- bare AlN(10-10) surface, surface Al atom (bonded to 3 N, and to Cl of the adsorbate; level with the adsorbate-free surface's top heavy atom; Al-N 1.78 to 1.90 Å, Al-adsorbate Cl 2.36 Å; one of 2 alike) beside intact adsorbed HfCl4, coverage 1.08 × 10¹⁴ cm⁻²: r2SCAN ΔSCF on r2SCAN+rVV10 geometries (remark: its lab check passed, but had no case like this; its calibration, in a metal, may not carry over) E_B(Al 2p3/2) (adsorbate-free surface E_vac = 0, calibrated to one experimental line) 78.09 eV
- bare NiAl(110) surface, surface Al atom (bonded to 6 Ni and 2 Al, and to N of the adsorbate; 0.2 Å above the adsorbate-free surface's top heavy atom) beside intact adsorbed N2H4, coverage 1.08 × 10¹⁴ cm⁻²: PBEsol ΔSCF on r2SCAN+rVV10 geometries (remark: its lab check passed, but had no case like this; its calibration, in a metal, may not carry over) Al 2p3/2 binding energy (referenced to the Fermi level, calibrated to one measured line) 72.70 eV
- bare RuAl(110), surface Al atom (bonded to 6 Ru and 2 Al, and to O of the adsorbate; 0.1 Å above the adsorbate-free surface's top heavy atom) beside intact adsorbed Ti(OMe)4, coverage 1.00 per nm²: RPBE ΔSCF on r2SCAN+rVV10 geometries (remark: its lab check passed, but had no case like this; its calibration, in a metal, may not carry over) Al 2p3/2 binding energy (referenced to the Fermi level, calibrated to one measured line) 72.32 eV
- gaseous aluminium trichloride dimer (Al2Cl6), Al atom (bonded to 4 Cl; one of 2 alike), molecule in vacuo: RPBE ΔSCF on r2SCAN+rVV10 geometries (remark: its lab check passed, but lacked some of these elements; its calibration, in a metal, may not carry over) Al 2p3/2 photoelectron peak position on a vacuum-referenced binding-energy scale calibrated with one experimental line 82.33 eV
- bare α-Al2O3(0001), surface Al atom (bonded to 3 O, and to F of the adsorbate; 0.2 Å above the adsorbate-free surface's top heavy atom) beside intact adsorbed CHF3, coverage 0.73 per nm²: PBEsol ΔSCF on r2SCAN+rVV10 geometries (remark: its lab check passed, but had no case like this; its calibration, in a metal, may not carry over) E_B(Al 2p3/2) (adsorbate-free surface E_vac = 0, calibrated to one experimental line) 78.91 eV
- O-covered Mo(110) (0.50 ML, threefold sites, 2×1), Al atom (bonded to 3 C, and to O of the surface) of intact adsorbed AlEt3, coverage 0.89 × 10¹⁴ cm⁻²: RPBE ΔSCF on r2SCAN+rVV10 geometries (remark: its lab check passed, but had no case like this; its calibration, in a metal, may not carry over; at best metastable, as a reacted form is lower) Al 2p3/2 binding energy (referenced to the Fermi level, calibrated to one measured line) 72.57 eV
- amorphous HfO2 with 6.7 OH per nm², Al atom (bonded to O and 2 C, and to O of the surface) of intact adsorbed AlMe2(OiPr), coverage 0.84 per nm²: r2SCAN ΔSCF on r2SCAN+rVV10 geometries (remark: its lab check passed, but had no case like this; one small patch, and a learned potential made the glass; its calibration, in a metal, may not carry over) E_B(Al 2p3/2) (adsorbate-free surface E_vac = 0, calibrated to one experimental line) 77.43 eV
- silanol-terminated SiO2 (α-cristobalite, (101) face) with 4.9 single ≡Si–OH sites per nm², Al atom (bonded to 3 N, and to O of the surface) of intact adsorbed Al(NMe2)3, coverage 0.61 × 10¹⁴ cm⁻²: PBEsol ΔSCF on r2SCAN+rVV10 geometries (remark: its lab check passed, but had no case like this; its calibration, in a metal, may not carry over; at best metastable, as a reacted form is lower) E_B(Al 2p3/2) (adsorbate-free surface E_vac = 0, calibrated to one experimental line) 79.02 eV